formula & symmetry & system & method & remark & result \\
\hline
MnNi5 & Cmmm, orthorhombic & Al_i & DFT-r2SCAN & with one Ni atom pushed out of its site & insertion voltage for a single Al atom -0.70 V; ΔV on adding one Al atom 22.7 Å3 \\
ordered Hg0.2Cd0.8Te & R3m, rhombohedral & Al_i & r2SCAN+rVV10 & may include the filling of a band & insertion voltage for a single Al atom -0.42 V \\
Hf2B3 & Cmcm, orthorhombic & Al_i & DFT-r2SCAN & with one B atom pushed out of its site & insertion voltage for a single Al atom -1.59 V; ΔV on adding one Al atom 19.6 Å3 \\
BaLa8CoSi6O26 & P3 & interstitial Al & r2SCAN+U & - & insertion voltage for a single Al atom -0.22 V; ΔV on adding one Al atom 34.2 Å3; change in total magnetic moment of the cell on adding one Al atom -3 μB \\
Ti3ZnN & Cmcm, orthorhombic & Al_i & DFT-r2SCAN & with one Zn atom pushed out of its site & insertion voltage for a single Al atom -0.74 V; ΔV on adding one Al atom 20.0 Å3 \\
sodium gallate & Pbca, orthorhombic & Al_i & DFT-r2SCAN & - & insertion voltage for a single Al atom -0.71 V; ΔV on adding one Al atom 24.3 Å3; change in total magnetic moment of the cell on adding one Al atom 0.00 μB \\
Cs2K2TeO5 & P4_2/mnm, tetragonal & Al_i & DFT-r2SCAN & - & insertion voltage for a single Al atom 0.81 V; ΔV on adding one Al atom 43.1 Å3; change in total magnetic moment of the cell on adding one Al atom 1 μB \\
Fe5SiB2 & I4/mcm & interstitial Al & DFT-r2SCAN & with one B atom pushed out of its site & insertion voltage for a single Al atom -0.98 V; ΔV on adding one Al atom 14.0 Å3 \\
BaNiO2 & Cmcm, orthorhombic & Al_i & r2SCAN+U & with one Ni atom pushed out of its site & insertion voltage for a single Al atom 0.53 V; ΔV on adding one Al atom 36.8 Å3 \\
YMg4Pd & Pmma, orthorhombic & Al_i & DFT-r2SCAN & with one Pd atom pushed out of its site & insertion voltage for a single Al atom -0.19 V; ΔV on adding one Al atom 19.2 Å3 \\
Ca2Zr3O8 & C2/m, monoclinic & Al_i & DFT-r2SCAN & - & insertion voltage for a single Al atom -1.01 V; ΔV on adding one Al atom 14.6 Å3; change in total magnetic moment of the cell on adding one Al atom 1 μB \\
ordered InAs0.5P0.5 & P-4m2, tetragonal & Al_i & r2SCAN+rVV10 & with one In atom pushed out of its site, sensitive to the k-mesh, may include the filling of a band & insertion voltage for a single Al atom -0.93 V \\
Hf5Si3N & P63/mcm & interstitial Al & DFT-r2SCAN & - & insertion voltage for a single Al atom -1.57 V; ΔV on adding one Al atom 20.3 Å3; change in total magnetic moment of the cell on adding one Al atom 0.00 μB \\